Simulation summary

CdAs₂ in I4₁22 was studied in DD-r²SCANH with spin-orbit coupling, where its theoretical VBM–CBM gap equals 0.98 eV. In experiments on it, the band gap is 1.0 eV (298 K).